[vdW-DF-cx] Ge1 Si2 (space group Cm), at 6 GPa: theoretical E_g (direct) = 0.421 eV
[GGA-PBEsol] S2 Se1 Zn3 (space group I-4m2), -1% biaxial strain in the (001) plane: theoretical E_g (direct) = 1.703 eV
[r²SCAN] As2 Ga2 In1 P1 (space group P3m1): theoretical E_g (direct) = 0.512 eV
[PBE0] Ge1 Mg2 N4 Si1 (space group Pc): theoretical E_g (direct) = 5.993 eV
[PBEsol0] cubic RbCdF3, on the lattice of CsCdF3: theoretical E_g (direct) = 7.101 eV
[HSE06@PBE] Si2N2O (space group Cmc21), +1.5% shear strain between [001] and [100]: theoretical E_g (direct) = 6.393 eV
[HSE] Lu2 O9 Sc3 Y1 (space group P3m1), +3% biaxial strain in the (0001) plane, other dimensions held: theoretical E_g (direct) = 5.388 eV
[HSE06@PBE] Mg3 S4 Zn1 (space group C2/m), -1.2% biaxial strain in the (010) plane: theoretical E_g (direct) = 2.995 eV